First-principles data

At the r2SCAN+rVV10 with HSE06 band edges level, Fm-3m KI(110) on I-42d CuGaSe2(101) shows a valence offset (film less substrate) of -1.80 eV and a conduction offset (film less substrate) of 1.55 eV.
At the HSE06 with spin–orbit coupling level, a GaAsP (P fraction 0.4375)/InGaP (In fraction 0.375) heterostructure (substrate: GaAs(001)) shows an electron barrier from the first layer into the second of -0.019 eV, a hole barrier from the first layer into the second of 0.298 eV, a theoretical first layer's gap of 1.672 eV and a theoretical second layer's gap of 1.951 eV.
At the r2SCAN+rVV10 level, P4/mmm NbIr(110) on Immm Ti3B4(001) shows a work of separation of 3.99 J/m², a shortest distance across of 2.37 Å and a contact potential of 0.75 eV.
According to HSE06 with r2SCAN's spin-orbit shift, 1L-MoSTe/1L-WS₂ has a theoretical lower sheet's gap of 2.044 eV and a theoretical upper sheet's gap of 1.490 eV.
At the DFT (r2SCAN) level, the a-Ta₀.₆Si₀.₄O₂.₃/GaN interface (remark: a learned potential made the glass) shows an insulator density of 5.042 g/cm³ and an insulator's optical permittivity of 3.119.
According to r2SCAN with HSE06 band edges, c-BN(001) contacted by ZrRu (remark: this method failed its lab check) has an electron barrier of 3.23 eV and a hole barrier of 2.56 eV.
According to r2SCAN+rVV10 with HSE06 band edges, Mo(110) on Li3PO4(010) (lithiophosphate structure) has an electron barrier of 3.73 eV.
According to HSE06 with spin–orbit coupling, an In₀.₁₂₅Ga₀.₈₇₅As₀.₆₂₅P₀.₃₇₅/GaAs heterostructure (substrate: In₀.₄₃₇₅Ga₀.₅₆₂₅P(001)) has an electron barrier from the first layer into the second of -0.058 eV, a hole barrier from the first layer into the second of -0.153 eV, a theoretical first layer's gap of 1.531 eV and a theoretical second layer's gap of 1.321 eV.
According to DFT (r2SCAN), a crystalline Cr gate on a-Al₂O₃, with 4.5 O/nm² at the interface (remark: a learned potential made the glass) has a work function of the parted electrode of 5.142 eV and a unrelaxed work of separation of 2.144 J/m².
At the DFT (r2SCAN) level, N_Si substitutional defect at the Si(110)/C49-TiSi₂(021) interface (1.19×10¹⁴ per cm²) (remark: another sort of site lies lower; a lone dopant may differ; an idealized interface; this method failed its lab check) shows an electron barrier of 0.26 eV and a hole barrier of 0.52 eV.
At the r2SCAN+rVV10 with HSE06 band edges level, CuTe(001)/CdZnTe₂(001) [zincblende (100)] (remark: this method failed a lab check: a barrier's change between two metals on one substrate) shows an electron barrier of 1.50 eV and a hole barrier of 0.02 eV.
At the r2SCAN+rVV10 level, a tetragonal ZrO₂(100)/NaAlF₄(010) junction shows a work of separation of 1.34 J/m², a shortest distance across of 2.19 Å and an interface dipole of 0.65 eV.
According to dielectric-dependent PBE0, the a-La₀.₉Al₀.₁O₁.₅/GaN interface (remark: a learned potential made the glass) has a theoretical insulator gap of 5.279 eV.
According to DFT (r2SCAN), NiGe(101)/Ge(111), H interstitial at the interface (0.9×10¹⁴ per cm²) (remark: an idealized interface; this method failed its lab check) has a segregation energy (from the interior of Ge) of -1.61 eV and a segregation energy (from the interior of NiGe) of -0.75 eV.
According to DFT (r2SCAN), Si(111) contacted by Sc₃Si₅, with N segregation has an interface energy of 0.18 J/m².
According to r2SCAN+rVV10, Fd-3m Lu2Ti2O7(110) on F-43m AlP(110) has a work of separation of 0.62 J/m², a shortest distance across of 1.67 Å and an interface dipole of -0.47 eV.
According to r2SCAN+rVV10 with HSE06 band edges, Fm-3m MnS(100) on F-43m NbRuSb(110) has a valence offset (film less substrate) of -0.87 eV and a conduction offset (film less substrate) of 0.95 eV.
According to r2SCAN+rVV10 with HSE06 band edges, Cu₃Al(100)/InSb(110) (remark: this method failed a lab check: a barrier's change between two metals on one substrate) has an electron barrier of -0.25 eV and a hole barrier of 0.34 eV.
According to DFT (r2SCAN), β-Ga₂O₃(100) contacted by VPt₂ has an interface energy of 1.37 J/m².
According to r2SCAN+rVV10, a CaCl₂(100)/Ag₂BaS₂(10-11) junction has a work of separation of 0.28 J/m², a shortest distance across of 2.85 Å and an interface dipole of 1.25 eV.
At the r2SCAN+rVV10 level, P63/mmc Nb2AlC(0001) on Cmcm TiSi2(010) shows a work of separation of 4.70 J/m², a shortest distance across of 2.56 Å and a contact potential of -0.48 eV.
At the r2SCAN with HSE06 band edges level, ZnO(0001) contacted by Y₂C (remark: this method failed its lab check) shows an electron barrier of -0.39 eV and a hole barrier of 2.89 eV.
According to DFT (r2SCAN), Si(111) contacted by MoP has an interface energy of 1.22 J/m².
At the r2SCAN+rVV10 level, a PtO₂(010)/MoSe₂(0001) junction shows a work of separation of 0.42 J/m², a shortest distance across of 2.84 Å and an interface dipole of 2.00 eV.